First-principles data

hybrid DFT (HSE06) predicts that the trigonal Bi$_2$NiAu (10$\bar{1}$0) surface in P$\bar{3}$m1, trigonal (t$_{film}$ = 15.0 Å) has a theoretical band gap of 0.00 eV.

vdW-DF-cx predicts that orthorhombic Ru$_2$BaO$_6$ in Pbam, orthorhombic has a theoretical band gap of 0.00 eV.

DFT (LDA) predicts that the hexagonal cobalt (0001) surface in P6/mmm, hexagonal (t$_{film}$ = 8.0 Å) has a net magnetic moment of 1.60 μB per atom.

DFT (PBEsol) gives the tetragonal Sc$_2$Y$_2$Ge$_2$N (100) surface in I4/mmm, tetragonal (t$_{film}$ = 8.5 Å) a work function of 3.18 eV.

DFT (PBEsol) predicts that Nb in Im-3m has a density of states within about 0.4 eV of the Fermi level of 1.435 states/eV per atom.

hybrid DFT (HSE06) predicts that the (010) surface of PtGeSb in P21/c (12.9 Å film) (remark: doubtful: it includes the strain energy of another functional's geometry) has a surface energy of 1.19 J/m².

DFT (PBEsol) gives the monoclinic Sn$_2$Au$_3$Pd$_4$ (010) surface in C2/m, monoclinic (t$_{film}$ = 8.3 Å) a work function of 4.84 eV.

hybrid DFT (HSE06) predicts that the cubic IrFeRuSi (110) surface in F$\bar{4}$3m, cubic (t$_{film}$ = 4.2 Å) has a density of states within about 0.2 eV of the Fermi level of 0.343 states/eV per atom, a spin polarisation near the Fermi level of -1.11 % and a largest spin moment on one atom of 3.618 μB.

DFT (r2SCAN) gives BaMg2Ag4 in I4/mmm a lattice constant a of 7.351 Å and a lattice constant c of 5.802 Å.

BEEF-vdW gives the (11-20) surface of In4P3As in R3m (10.5 Å film) an electron affinity of 4.36 eV.

hybrid DFT (HSE06) predicts that a neutral niobium vacancy in cubic AlNiCoNb in F$\bar{4}$3m, cubic (32-atom host supercell) has a density of states within about 0.4 eV of the Fermi level of 0.262 states/eV per atom, a spin polarisation near the Fermi level of -3.85 %, a net spin moment of the cell of 15.83 μB and a largest spin moment on one atom of 1.672 μB.

DFT (r2SCAN) predicts that the monoclinic Al$_5$Ni$_4$Co (110) surface in C2/m, monoclinic (t$_{film}$ = 7.6 Å) has a surface energy of 2.09 J/m².

v2-sregTM gives α-Sr2CrO4 in I4/mmm a density of states within about 0.4 eV of the Fermi level of 0.352 states/eV per atom, a spin polarisation near the Fermi level of 99.19 % and a largest spin moment on one atom of 1.864 μB.

DFT (PBEsol) predicts that a strontium-for-barium substitution in monoclinic CuIrBa in C2/m, monoclinic (1 in every 12 substituted) has a substitution energy of -0.11 eV.

DFT (PBEsol) gives monoclinic PbSnPd$_6$Mg$_4$ in C2/m, monoclinic a bulk modulus of 114 GPa.

MS0 gives an antimony-for-selenium substitution (site 3 of 7) in trigonal W$_2$Ta$_2$SSe$_7$ in P3m1, trigonal (1 in every 21 substituted) a density of states within about 0.4 eV of the Fermi level of 0.491 states/eV per atom.

DFT (r2SCAN) predicts that monoclinic Nb$_2$As$_3$ in C2/m, monoclinic has a density of states within about 0.4 eV of the Fermi level of 0.498 states/eV per atom.

hybrid DFT (HSE06) predicts that tetragonal MnSr$_2$S$_2$F$_2$ in P$\bar{4}$m2, tetragonal has a theoretical widest gap near the Fermi level of 3.730 eV, a theoretical gap between filled and empty levels of 3.730 eV and a largest spin moment on one atom of 4.253 μB.

DFT (PBEsol) predicts that rhombohedral Zn$_2$CdMgTe$_4$ in R3m, rhombohedral has a formation energy of -0.48 eV per atom.

DFT (r2SCAN) gives the orthorhombic AlBP$_2$ (100) surface in Pmn2$_1$, orthorhombic (t$_{film}$ = 5.2 Å) a surface energy of 0.89 J/m².

DFT (PBEsol) predicts that Co substituting for Ca in CaCu2O3 in Pmmn (1 in 8) (remark: doubtful) has a net spin moment of the cell of 2.811 μB.

HSEsol gives a sheet of As2SSe2 in R-3m (3 layers) an electron affinity of 4.50 eV.

hybrid DFT (HSE06) gives the orthorhombic BiIn$_2$IrO$_8$ (010) surface in Cmmm, orthorhombic (t$_{film}$ = 3.5 Å) (remark: not the ground state) an ionization potential of 6.31 eV.

hybrid DFT (HSE06) gives the (100) surface of CaMgSb2 in Pmmn (4.4 Å film) a theoretical smallest direct gap of 0.951 eV.

DFT (LDA) gives the orthorhombic Bi$_3$Pt$_2$Mg$_8$ (110) surface in Cmmm, orthorhombic (t$_{film}$ = 15.3 Å) a theoretical band gap of 0.00 eV.

PET-OMat-S (machine-learned potential) predicts that V2Zn3HgGa2 in Fmmm has a shear modulus (Hill average) of 50.61 GPa, a Young's modulus (Hill average) of 131.2 GPa, a highest zone-centre vibration of the computed cell of 252.1 cm⁻¹, an energy of mixing from VZn2Ga and VHg2Ga in the P4/mmm structure of 29.71 meV/atom, a Poisson's ratio (Hill average) of 0.296 and a longitudinal speed of sound in a polycrystal of 4.498 km/s.

hybrid DFT (HSE06) gives the (010) surface of RbAgHgSe2 in C2/m (8.8 Å film) an ionization potential of 4.71 eV.

PBEsol+DMFT predicts that the rhombohedral Al$_4$Cu$_2$Fe (0001) surface in R$\bar{3}$m, rhombohedral (t$_{film}$ = 19.7 Å) has a largest lasting moment of a d shell in the paramagnet of 0.619 μB, a largest instantaneous moment of a d shell of 1.696 μB and a mass enhancement of the quasiparticles of 1.526.

r²SCAN+rVV10 gives a ruthenium-for-chromium substitution in C15 Cr$_2$Nb in Fd$\bar{3}$m, cubic (1 in every 16 substituted) a density of states within about 0.4 eV of the Fermi level of 1.091 states/eV per atom.

DFT (r2SCAN) gives the tetragonal Al$_2$CuNi$_3$ (110) surface in P4/mmm, tetragonal (t$_{film}$ = 4.1 Å) a work function of 4.74 eV.

hybrid DFT (HSE06) predicts that the trigonal HfNbCSn (11$\bar{2}$0) surface in P$\bar{3}$m1, trigonal (t$_{film}$ = 8.2 Å) has a density of states within about 0.2 eV of the Fermi level of 0.401 states/eV per atom.

DFT (PBEsol) predicts that Ge substituting for Ga in Ba3Ga3Si2TaO14 in P321 (1 in 6) has a net spin moment of the cell of 1 μB and a largest spin moment on one atom of 0.172 μB.